[DLPNO-CCSD(T)/CBS//B3LYP-D4 plus ωB97M-V/SMD solvation] Si–N bond cleavage by aqueous HF2⁻ in the silicon nitride cluster model Si(NH2)F2-NH2, plus 3 explicit H2O, etchant conc. 1 M, proceeding associatively (remark: this method missed its lab check): Gibbs energy of the third intermediate relative to the separated reactants (adduct, 25 °C) = -54.2 kJ/mol, Gibbs energy of the fourth transition state relative to the separated reactants (Si-N breaks, 25 °C) = -30.9 kJ/mol, Gibbs energy of the product complex relative to the separated reactants (25 °C) = -105.6 kJ/mol
[ωB97M-V/SMD//B3LYP-D4] Ge–N bond cleavage in Ge(OH)3-NHGe(OH)3 (a cluster model of an oxidized germanium nitride surface) by OH⁻ in aqueous solution, plus 3 explicit H2O, etchant conc. 1 M, proceeding associatively (remark: this method missed its lab check): Gibbs energy of the third intermediate relative to the separated reactants (adduct, 25 °C) = -3.9 kJ/mol, Gibbs energy of the product complex relative to the separated reactants (25 °C) = -29.5 kJ/mol
[ωB97M-V/C-PCM//B3LYP-D4] aqueous cleavage of the Si-N bond of Si(SiH3)(NH2)2-NHSiH3 (a cluster model of silicon-rich nitride) by HF2⁻, plus 3 explicit H2O, etchant conc. 1 M, proceeding associatively (remark: this method missed its lab check): Gibbs energy of the third intermediate relative to the separated reactants (adduct, 25 °C) = 34.0 kJ/mol, Gibbs energy of the fourth transition state relative to the separated reactants (H transfer, 25 °C) = 39.5 kJ/mol, Gibbs energy of the fourth intermediate relative to the separated reactants (adduct, 25 °C) = 39.0 kJ/mol, Gibbs energy of the fifth transition state relative to the separated reactants (Si-N breaks, 25 °C) = 41.2 kJ/mol, Gibbs energy of the product complex relative to the separated reactants (25 °C) = -33.2 kJ/mol
[ωB97M-V/C-PCM//B3LYP-D4] HF2⁻-mediated Hf–O bond scission in the HfO2 model cluster Hf(OH)3-OHf(OH)3 in water, extra explicit waters: 2, etchant: 1 M, path: new group binds to the metal first (remark: this method missed its lab check; includes the metal's uptake of water; the metal may hold too few waters; forms with a further bridge, which can be much lower, were left out): Gibbs energy of the third intermediate relative to the separated reactants (with the bond whole and a new group other than water on the metal, 25 °C) = -232.7 kJ/mol, Gibbs energy of the fourth transition state relative to the separated reactants (Hf-O breaks, 25 °C) = -159.1 kJ/mol, Gibbs energy of the product complex relative to the separated reactants (25 °C) = -174.8 kJ/mol
[r2SCAN-D4/SMD//B3LYP-D4] Si–N bond-breaking reaction between HCl and Si(NH2)2(OH)-NHSiH3 (silicon nitride in the cluster approximation) under aqueous conditions, associative mechanism, 3 additional explicit waters, preformed etchant complex at 1 mol/L (remark: this method missed its lab check): Gibbs energy of the third intermediate relative to the separated reactants (adduct, 25 °C) = 8.3 kJ/mol, Gibbs energy of the fourth transition state relative to the separated reactants (Si-N breaks and Si-Cl breaks, 25 °C) = 18.6 kJ/mol, Gibbs energy of the product complex relative to the separated reactants (25 °C) = -41.3 kJ/mol